1. La2Rh3AgSn4 in P-4m2, no. 115: r2SCAN wavelength (dip in reflectance) 400 nm, reflectance (dip in reflectance) 34 %
2. MgRh2CuB in P4/mmm, no. 123: r2SCAN wavelength (dip in reflectance) 520 nm, reflectance (dip in reflectance) 49 %
3. ScHfAs2 in I41/amd, no. 141: r2SCAN wavelength (dip in reflectance) 730 nm, reflectance (dip in reflectance) 31 %
4. TiNbMoAl in P4mm: r2SCAN wavelength (dip in reflectance) 410 nm, reflectance (dip in reflectance) 54 %
5. Y4CPSe2 in P2/m, no. 10: r2SCAN wavelength (dip in reflectance) 420 nm, reflectance (dip in reflectance) 25 %
6. HfTiIr6 in P4/mmm: r2SCAN wavelength (dip in reflectance) 700 nm, reflectance (dip in reflectance) 48 %
7. La2Pd2Se in R-3m, no. 166: r2SCAN+rVV10 wavelength (dip in reflectance) 500 nm, reflectance (dip in reflectance) 35 %
8. La2ScSnC in P4/mmm, no. 123: r2SCAN wavelength (dip in reflectance) 450 nm, reflectance (dip in reflectance) 41 %